A vacancy on the O sublattice in wurtzite zinc oxide (space group P6$_3$mc) (charge state +1, total spin 1/2, approximate point group C3v) was studied in r2SCAN on HSE06 geometries (remark: this charge is never the stable one), where its net spin on all the O atoms equals 0.39 electrons and its net spin on all the Zn atoms equals 0.61 electrons.